| crystal | system | method | remark | result |
|---|---|---|---|---|
| gas-phase reaction InF2Cl → InF2 + Cl | - | a collision-limit estimate on CCSD(T)//PBE0-D3(BJ) | not checked against measurements | log10 of an upper bound on the high-pressure rate constant in s⁻¹ (200 °C) -21.8; log10 of an upper bound on the high-pressure rate constant in s⁻¹ (300 °C) -15.1; log10 of an upper bound on the high-pressure rate constant in s⁻¹ (400 °C) -10.4 |
| gas-phase reaction TaCl4(OEt) → TaCl3(OEt) + Cl | - | a collision-limit estimate on CCSD(T)//PBE0-D3(BJ) | not checked against measurements | log10 of an upper bound on the high-pressure rate constant in s⁻¹ (200 °C) -24.4; log10 of an upper bound on the high-pressure rate constant in s⁻¹ (300 °C) -17.2; log10 of an upper bound on the high-pressure rate constant in s⁻¹ (400 °C) -12.1 |
| gas-phase reaction Mo(CO)5(SMe2) → Mo(CO)4(SMe2) + CO | - | a collision-limit estimate on r2SCAN-D4//PBE0-D3(BJ) | not checked against measurements | log10 of an upper bound on the high-pressure rate constant in s⁻¹ (200 °C) 0.3; log10 of an upper bound on the high-pressure rate constant in s⁻¹ (300 °C) 3.4; log10 of an upper bound on the high-pressure rate constant in s⁻¹ (400 °C) 5.5 |
| gas-phase reaction [Zn(SiMe3)2]2 → 2 Zn(SiMe3)2 | - | a collision-limit estimate on PBE0-D3(BJ) | not checked against measurements; the dimer is a loose pair | log10 of an upper bound on the high-pressure rate constant in s⁻¹ (200 °C) 12.4 |
| gas-phase reaction BiCl2(OEt) → BiCl2 + OEt | - | a collision-limit estimate on ωB97M-V//PBE0-D3(BJ) | not checked against measurements | log10 of an upper bound on the high-pressure rate constant in s⁻¹ (200 °C) -7.5; log10 of an upper bound on the high-pressure rate constant in s⁻¹ (300 °C) -2.8; log10 of an upper bound on the high-pressure rate constant in s⁻¹ (400 °C) 0.6 |
| the gas-phase reaction Ni(vtms)(CO)3 → Ni(vtms)(CO)2 + CO | vtms: vinyltrimethylsilane | a collision-limit estimate on CCSD(T)//PBE0-D3(BJ) | not checked against measurements | log10 of an upper bound on the high-pressure rate constant in s⁻¹ (200 °C) 9.4; log10 of an upper bound on the high-pressure rate constant in s⁻¹ (300 °C) 10.9; log10 of an upper bound on the high-pressure rate constant in s⁻¹ (400 °C) 11.9 |
| gas-phase reaction MoCl4(NH2) → MoCl3(NH2) + Cl | - | a collision-limit estimate on ωB97M-V//PBE0-D3(BJ) | not checked against measurements | log10 of an upper bound on the high-pressure rate constant in s⁻¹ (200 °C) -7.4; log10 of an upper bound on the high-pressure rate constant in s⁻¹ (300 °C) -3.0; log10 of an upper bound on the high-pressure rate constant in s⁻¹ (400 °C) 0.1 |
| gas-phase reaction Ba(nacnac)2 → Ba(nacnac) + nacnac | nacnac: N,N'-dimethyl-2,4-pentanediiminato | a collision-limit estimate on ωB97M(2)//PBE0-D3(BJ) | not checked against measurements | log10 of an upper bound on the high-pressure rate constant in s⁻¹ (200 °C) -20.0; log10 of an upper bound on the high-pressure rate constant in s⁻¹ (300 °C) -13.0; log10 of an upper bound on the high-pressure rate constant in s⁻¹ (400 °C) -8.0 |
| gas-phase reaction SiMe3Br → SiMe3 + Br | - | a collision-limit estimate on ωB97M(2)//PBE0-D3(BJ) | not checked against measurements | log10 of an upper bound on the high-pressure rate constant in s⁻¹ (200 °C) -29.9; log10 of an upper bound on the high-pressure rate constant in s⁻¹ (300 °C) -21.8; log10 of an upper bound on the high-pressure rate constant in s⁻¹ (400 °C) -16.0 |
| gas-phase reaction SbEt → Sb + Et | - | a collision-limit estimate on r2SCAN-D4//PBE0-D3(BJ) | not checked against measurements | log10 of an upper bound on the high-pressure rate constant in s⁻¹ (200 °C) -3.0; log10 of an upper bound on the high-pressure rate constant in s⁻¹ (300 °C) 0.4; log10 of an upper bound on the high-pressure rate constant in s⁻¹ (400 °C) 2.8 |
| the gas-phase reaction Mo(NtBu)2(OH)2 → Mo(NtBu)2(OH) + OH | - | a collision-limit estimate on CCSD(T)//PBE0-D3(BJ) | not checked against measurements | log10 of an upper bound on the high-pressure rate constant in s⁻¹ (200 °C) -27.6; log10 of an upper bound on the high-pressure rate constant in s⁻¹ (300 °C) -19.5; log10 of an upper bound on the high-pressure rate constant in s⁻¹ (400 °C) -13.8 |
| the gas-phase reaction Te(SiH3)2 → Te(SiH3) + SiH3 | - | a collision-limit estimate on ωB97M(2)//PBE0-D3(BJ) | not checked against measurements; spin-orbit coupling is treated only roughly | log10 of an upper bound on the high-pressure rate constant in s⁻¹ (200 °C) -11.9; log10 of an upper bound on the high-pressure rate constant in s⁻¹ (300 °C) -6.7; log10 of an upper bound on the high-pressure rate constant in s⁻¹ (400 °C) -3.0 |
| gas-phase reaction BaH2 → BaH + H | - | a collision-limit estimate on ωB97M-V//PBE0-D3(BJ) | not checked against measurements | log10 of an upper bound on the high-pressure rate constant in s⁻¹ (200 °C) -12.3; log10 of an upper bound on the high-pressure rate constant in s⁻¹ (300 °C) -7.5; log10 of an upper bound on the high-pressure rate constant in s⁻¹ (400 °C) -4.1 |
| the gas-phase reaction MoF2 → MoF + F | - | a collision-limit estimate on ωB97M-V//PBE0-D3(BJ) | not checked against measurements | log10 of an upper bound on the high-pressure rate constant in s⁻¹ (200 °C) -40.3; log10 of an upper bound on the high-pressure rate constant in s⁻¹ (300 °C) -30.5; log10 of an upper bound on the high-pressure rate constant in s⁻¹ (400 °C) -23.6 |
| the gas-phase reaction Co(iPr-fmd)2 → Co(iPr-fmd) + iPr-fmd | iPr-fmd: N,N'-diisopropylformamidinato | a collision-limit estimate on r2SCAN-D4//PBE0-D3(BJ) | not checked against measurements | log10 of an upper bound on the high-pressure rate constant in s⁻¹ (200 °C) -22.3; log10 of an upper bound on the high-pressure rate constant in s⁻¹ (300 °C) -14.7; log10 of an upper bound on the high-pressure rate constant in s⁻¹ (400 °C) -9.4 |
| gas-phase reaction TePhCl → TeCl + Ph | - | a collision-limit estimate on CCSD(T)//PBE0-D3(BJ) | not checked against measurements; spin-orbit coupling is treated only roughly | log10 of an upper bound on the high-pressure rate constant in s⁻¹ (200 °C) -11.4; log10 of an upper bound on the high-pressure rate constant in s⁻¹ (300 °C) -6.2; log10 of an upper bound on the high-pressure rate constant in s⁻¹ (400 °C) -2.6 |
| gas-phase reaction Te(NMe2) → Te + NMe2 | - | a collision-limit estimate on CCSD(T)//PBE0-D3(BJ) | not checked against measurements; spin-orbit coupling is treated only roughly | log10 of an upper bound on the high-pressure rate constant in s⁻¹ (200 °C) -3.8; log10 of an upper bound on the high-pressure rate constant in s⁻¹ (300 °C) -0.2; log10 of an upper bound on the high-pressure rate constant in s⁻¹ (400 °C) 2.3 |
| gas-phase reaction AsCl2Br → AsCl2 + Br | - | a collision-limit estimate on ωB97M(2)//PBE0-D3(BJ) | not checked against measurements | log10 of an upper bound on the high-pressure rate constant in s⁻¹ (200 °C) -11.2; log10 of an upper bound on the high-pressure rate constant in s⁻¹ (300 °C) -6.4; log10 of an upper bound on the high-pressure rate constant in s⁻¹ (400 °C) -3.1 |
| gas-phase reaction AsMe2(SiH3) → AsMe2 + SiH3 | - | a collision-limit estimate on r2SCAN-D4//PBE0-D3(BJ) | not checked against measurements | log10 of an upper bound on the high-pressure rate constant in s⁻¹ (200 °C) -9.1; log10 of an upper bound on the high-pressure rate constant in s⁻¹ (300 °C) -4.4; log10 of an upper bound on the high-pressure rate constant in s⁻¹ (400 °C) -1.1 |
| the gas-phase reaction Te(nPr)Cl → TeCl + nPr | - | a collision-limit estimate on ωB97M-V//PBE0-D3(BJ) | not checked against measurements; spin-orbit coupling is treated only roughly | log10 of an upper bound on the high-pressure rate constant in s⁻¹ (200 °C) -4.9; log10 of an upper bound on the high-pressure rate constant in s⁻¹ (300 °C) -0.8; log10 of an upper bound on the high-pressure rate constant in s⁻¹ (400 °C) 2.1 |
| gas-phase reaction Mg(OtBu)2 → Mg(OtBu) + OtBu | - | a collision-limit estimate on r2SCAN-D4//PBE0-D3(BJ) | not checked against measurements | log10 of an upper bound on the high-pressure rate constant in s⁻¹ (200 °C) -22.3; log10 of an upper bound on the high-pressure rate constant in s⁻¹ (300 °C) -15.1; log10 of an upper bound on the high-pressure rate constant in s⁻¹ (400 °C) -10.0 |
| the gas-phase reaction GaEt3(NHMe2) → GaEt3 + HNMe2 | - | a collision-limit estimate on CCSD(T)//PBE0-D3(BJ) | not checked against measurements | log10 of an upper bound on the high-pressure rate constant in s⁻¹ (200 °C) 8.7; log10 of an upper bound on the high-pressure rate constant in s⁻¹ (300 °C) 10.5; log10 of an upper bound on the high-pressure rate constant in s⁻¹ (400 °C) 11.6 |
| the gas-phase reaction SbH2F → SbH2 + F | - | a collision-limit estimate on PBE0-D3(BJ) | not checked against measurements | log10 of an upper bound on the high-pressure rate constant in s⁻¹ (200 °C) -28.9; log10 of an upper bound on the high-pressure rate constant in s⁻¹ (300 °C) -21.0; log10 of an upper bound on the high-pressure rate constant in s⁻¹ (400 °C) -15.4 |
| the gas-phase reaction TaCl4(NiPr2) → TaCl4 + NiPr2 | - | a collision-limit estimate on ωB97M(2)//PBE0-D3(BJ) | not checked against measurements | log10 of an upper bound on the high-pressure rate constant in s⁻¹ (200 °C) -15.3; log10 of an upper bound on the high-pressure rate constant in s⁻¹ (300 °C) -9.2; log10 of an upper bound on the high-pressure rate constant in s⁻¹ (400 °C) -4.8 |